Computed values

Calculations on O₂* → 2 O* on Cl-precovered Ru(0001) (5.9 Cl/nm²) (supercell area of 1.02 nm²) with optB88-vdW//rev-vdW-DF2 (remark: not checked against measurements) yield a ΔrE for separately adsorbed species of -3.34 eV.
With RPBE ΔSCF on r²SCAN+rVV10 geometries, we obtain for a surface Cu atom (bonded to 9 Cu, and to C and Co of the adsorbate; 0.1 Å above the adsorbate-free surface's top heavy atom; one of 2 alike) beside the adsorbed product of the step CCTBA → CO* + C11H10Co2O5* (CCTBA dissociates at its Co-C bond) on adsorbate-free Cu(111) (surface coverage 1.14 nm⁻²) (remark: its lab check passed, but had no case like this; the product may have lower forms) a Cu 2p3/2 core-level binding energy relative to EF (calibrated against one experimental peak) of 932.83 eV and a Cu 2p3/2 binding energy shift relative to the substrate peak of 0.02 eV.
Calculations on an added O atom (bonded to 1 O at 1.45 Å, 1 Ga at 1.87 Å and 1 In at 2.29 Å; 5.3 Å into the amorphous InGaZnO4 from the interface) at interstitial O (charge 0; 5.3 Å into the amorphous InGaZnO4 from the interface) in a stack of a-Al₂O₃ on a-InGaZnO₄ with PBEsol ΔSCF on HSE06 geometries (remark: atoms' shifts narrowly missed their lab check; one small model of the interface; includes a wider rearrangement of the stack) yield a ΔEB(O 1s) referenced to the average line position inside the a-InGaZnO₄ layer without the defect of 1.62 eV, a ΔE_init(O 1s) relative to the mean binding energy inside defect-free a-InGaZnO₄ of 1.21 eV and a screening contribution to the O 1s binding-energy shift with respect to the average inside the a-InGaZnO₄ without the defect of 0.41 eV.
Calculations on a Mg atom (bonded to 2 C, and to 2 O of the surface) of intact adsorbed MgCp2 on clean anatase TiO₂(101) surface (surface coverage 0.86 nm⁻²) with PBEsol ΔSCF on r²SCAN+rVV10 geometries (remark: its lab check passed, but had no case like this; partly dissociated, with a bond stretched by over 18%; its calibration, in a metal, may not carry over) yield a binding energy Eb of the magnesium 2p3/2 level with respect to the vacuum level of the surface without adsorbates (calibrated to one measured line) of 55.52 eV.
With HSE06, we obtain for F-doped amorphous In-Ga-O (one F_O, In:Ga = 1:2) (O site, d(Ga–O) = 1.81, 1.86 Å and d(In–O) = 2.06 Å in the defect-free cell) (remark: a learned potential made the glass; not checked against measurements; one site in one model) a Fermi level, counted upwards from the conduction band minimum, at which the ion takes two electrons and parts into a neutral O vacancy and a distant ion (charge +1) of 0.34 eV.
Calculations on gaseous YCl2(NiPr2) (name: dichloro(diisopropylamido)yttrium) with ωB97M-V//ωB97X-D3(BJ) yield an yttrium 5s content of the orbital containing the added electron in the rearranged negative ion of 44 %, an yttrium 4d content of the orbital containing the added electron in the rearranged negative ion of 29 %, a fraction of the rearranged anion's excess-electron orbital lying outside the occupied free-atom shells of 24 % and a root-mean-square radius of the orbital occupied by the excess electron in the rearranged anion of 2.3 Å.
With rev-vdW-DF2, we obtain for the band of the N-H stretch of weakly hydrogen-bonded NH2 bonded to Hf and Si (mixed with the antisymmetric N-H stretch of hydrogen-bonded NH2 bonded to Hf and Si; the higher in wavenumber of 2 such; one mode per cell) at the reacting site after the step N-H* + HfI4 → N-HfI3* + HI on β-Si3N4(0001) with 6.0 NH2 and 6.0 NH per nm² (1.5 nm² cell) (remark: not checked against measurements; the product may have lower forms) an IR band intensity per simulation cell (electric field along the surface normal) of 12 km/mol.
With r2SCAN, we obtain for F bound to the N vacancy in tetragonal Ta₄N₅ (I4/m) (lowest-energy N site, F coordinated by 4 Ta and 12 N) a d_min(F-Ta) of 2.41 Å, a d_min(F-N) of 2.99 Å and an off-centre distance of fluorine from the closest ideal nitrogen site (vacated) of 0.00 Å.
Calculations on Sᵢ in tetragonal ruthenium dioxide (P4₂/mnm) (lowest-energy S interstitial, CN = 3 O, off-lattice displacement of host Ru, S referenced to gas-phase S₂) with PBEsol on rescaled r²SCAN geometries (remark: not checked against measurements; run without spin, though r2SCAN would give the crystal moments) yield a solution energy without ZPE correction of 3.00 eV and a ΔE_sol (with r2SCAN ZPE correction) of 3.10 eV.
With RPBE on r²SCAN+rVV10 geometries, we obtain for wurtzite Al₀.₈₆B₀.₁₄N(0001) sandwiched between short-circuited Ru(0001) electrodes (monodomain ordered-alloy slab of 8 cation planes, minority cations forming zigzag chains, hcp Ru strained to be commensurate with the slab) (remark: the same calculation in HSE06 missed its lab check; an interface reacted) an electron injection barrier at the electrode from which the polarization points away of 2.52 eV, an electron injection barrier at the electrode to which the polarization points of 3.15 eV, a Schottky barrier for holes ΦBp (P away from the contact) of 2.08 eV and a hole Schottky barrier height with polarization pointing toward the interface of 1.45 eV.
With r2SCAN, we obtain for a hydroxyl's H at interstitial H (charge -1; with two electrons trapped on metals) in amorphous indium gallium zinc oxide with an atomic ratio of In:Ga:Zn = 1:1:2 (remark: such values missed their lab check, which had only other elements; a learned potential made the glass; most sites may ionize in a larger cell; some sites aren't minima in HSE06; most sites include a lasting rearrangement of the glass; most sites are probably less stable than at charge +1) a mean magnitude of the ²H quadrupolar coupling constant C_Q over 33 sites of 0.235 MHz, a min. absolute ²H QCC (C_Q, 33 sites) of 0.119 MHz, an unsigned quadrupolar coupling C_Q of the ²H nucleus, greatest value among 33 sites of 0.303 MHz, a standard deviation (1σ) of the magnitude of the ²H quadrupolar coupling constant C_Q over 33 sites of 0.050 MHz, a site-averaged ²H NMR quadrupolar coupling magnitude C_Q (3 sites whose oxygen is bonded to 1 gallium and 1 zinc neighbours) of 0.198 MHz and a site-averaged ²H NMR quadrupolar coupling magnitude C_Q (3 sites whose oxygen is bonded to 2 indium and 1 gallium neighbours) of 0.198 MHz.
Calculations on the reaction ZrCp(NMe2)3 → Zr(C5H5)(NMe2)2* + NMe2* (dissociative adsorption) on bare monoclinic HfO₂(1̄11) (1.31 nm² supercell) with r²SCAN+rVV10 yield a r(Zr-O), bond formed, in the product geometry of 1.97 Å and a r(N-Hf), bond formed, in the product geometry of 2.09 Å.
With r²SCAN ΔSCF, we obtain for a Fᵢ-Ga_Zr pair in baddeleyite (zirconia) (charge -2, on the O site with 3 Zr at 2.05 to 2.16 Å, atom: F with 3 Zr at 2.17 to 2.46 Å, 7 O at 2.38 to 2.80 Å and 1 Ga at 2.69 Å, part of the defect) (remark: such values missed their lab check, which had only other elements) a F 1s binding energy minus that of fluorine substituting for oxygen in charge state +1 of -1.83 eV, an initial-state contribution to the F 1s core-level shift relative to substitutional F on the O site in charge state +1 of -1.68 eV and a final-state relaxation contribution to the F 1s BE shift (reference: F on the O sublattice at charge +1) of -0.15 eV.
Calculations on Te_O in zincite (zinc oxide) (charge +1, spin 1/2, about C1 symmetry, nucleus: Te with 4 Zn at 2.51 to 2.64 Å, part of the defect and with the most spin) with HSE06 yield an atomic spin population (Voronoi partitioning) of 0.524 electrons, a s contribution to the site's PAW-sphere spin magnetisation of 0.007 electrons and a p-orbital spin population in the atom's PAW sphere of 0.460 electrons.
Calculations on one HCl molecule in non-crystalline GeS₂ with r²SCAN+rVV10 (remark: not checked against measurements; a learned potential made the glass; for the intact gas, which may also react with the glass) yield an E(host + gas) − E(host) − E(free gas) at the most stable site (median of 5 cells) of -0.44 eV and a ZPE-corrected solution energy at the most stable site (relative to the free gas, negative if bound, median of 5 cells) of -0.40 eV.
Calculations on Si on Ga's site next to interstitial N in wurtzite GaN (P63mc) (charge +1, Cs symmetry, local vibrational mode: the 4th highest of 11) with r2SCAN (remark: may lie within the host's longitudinal optical band) yield a harmonic frequency ω of 778 1/cm and a harmonic wavenumber for ²⁸Si → ³⁰Si isotopic substitution at the Si atom of the defect of 775 1/cm.
Calculations on an O atom (bonded to 3 In; 3.16 Å from the defect) at an O vacancy (charge 0; the missing O was bonded to 4 In; nearest metals In at 1.9 Å, In at 2.2 Å, In at 2.3 Å, In at 2.7 Å and In at 3.9 Å) in amorphous indium gallium zinc oxide with an atomic ratio of In:Ga:Zn = 4:1:1 with r2SCAN (remark: not checked against measurements; a learned potential made the glass; with the core hole its sign may differ) yield an O 1s XPS binding energy shift (initial-state approximation) referenced to the mean of all O sites in the defect-free film of -0.45 eV and an O 1s binding energy shift without final-state effects, relative to the same atom in the absence of the defect of 0.10 eV.
Calculations on H_i in a-In-Sn-O (In:Sn = 9:1) (structure 3, 153 atoms per cell) with HSE06 + transition-state theory with r²SCAN prefactors (remark: a learned potential made the glass; the activation energy is too high, to judge by measurements on In-Ga-Zn oxides) yield an activation energy of diffusion for the defect in the +1 charge state, 100–400 °C of 1.24 eV and a log10 of the Arrhenius prefactor of the diffusivity in cm²/s for charge +1 between 100 and 400 °C of -0.7.
With r2SCAN, we obtain for a Ga atom (bonded to 4 O; 3.99 Å from the defect) at an O vacancy holding one H (charge +1; as H on metal; the missing O was bonded to 2 Ga and 1 Zn; nearest metals Ga at 1.7 Å, Zn at 3.0 Å, Ga at 3.0 Å, Ga at 3.2 Å and Ga at 3.5 Å) in amorphous Ga-Zn oxide (Ga:Zn = 2:1) (remark: such values missed their lab check; a learned potential made the glass; includes a lasting rearrangement of the glass) a ⁷¹Ga C_Q of 11.4 MHz and an asymmetry parameter η of the electric field gradient tensor of 0.57.
Calculations on an As vacancy near the interface of Al2O3 on Ga-terminated GaAs(001) (4.7 Å into the GaAs from interface 1, the upper cation-terminated (001) face of GaAs against Al2O3, at a site bonded to 4 Ga) with HSE06 (remark: one site in one model) yield a net spin magnetic moment in charge state 0 of 1 μB, a shortest distance between Ga atoms on opposite sides of the vacancy, charge state 0 of 2.85 Å and a maximum Hirshfeld spin moment on a single atom (Ga), charge state 0 of 0.36 μB.
Calculations on a Co atom (bonded to 4 C, and to 2 Ir of the surface) of intact adsorbed dicobalt hexacarbonyl tert-butylacetylene on bare Ir(111) (coverage 0.63 per nm²) with PBEsol ΔSCF on r²SCAN+rVV10 geometries (remark: its lab check passed, but had no case like this; partly dissociated, with a bond stretched by over 18%; its calibration, in a metal, may not carry over; at best metastable, as a reacted form is lower; less sure for a transition metal in a compound) yield a Co 2p3/2 core-level binding energy relative to EF (calibrated against one experimental peak) of 778.90 eV.
With optB88-vdW//rev-vdW-DF2, we obtain for the reaction Rh(CH2CHCHCH2)(Cp)* → Rh(CH2CHCHCH)(Cp)* + H* on Rh(111) precovered with 12.7 H per nm² (1.57 nm² cell) (remark: the same calculation in rev-vdW-DF2 missed its lab check on clean surfaces' barriers) a saddle-point energy with respect to the gaseous reactant of -0.71 eV.
With RPBE on rescaled r²SCAN geometries, we obtain for a single N atom inserted into amorphous Al₆₀Ti₄₀ (zero-point energy omitted, average of the model structures) (remark: not checked against measurements; for H in metallic glasses such barriers are mostly above the measured ones; a learned potential made the glass) an activation energy of permeability (per atom, from N₂ gas) of -0.50 eV and an Ea,diff of 1.81 eV.
Calculations on the etch step (*Ge)2(*SiH)Ge• + CH3F(g) → (*Ge)2(*SiH)GeF + CH3(g) (the dangling bond taking F from CH3F) on H/Si₀.₅Ge₀.₅(100)-(2×1) at a coverage of one H on each dimer atom (cell area 1.22 nm²) with r²SCAN+rVV10 (remark: this method missed its lab check on barriers; one random arrangement of the alloy; semilocal DFT tends to lower or remove radicals' barriers) yield an E_act (adsorbed reactants → TS) of 1.06 eV, an energy of the transition state with respect to the infinitely separated reactants of 0.81 eV, a backward barrier from the surface-bound products of 1.02 eV and a largest forward energy span between any two states of the reaction profile, including desorption of 1.06 eV.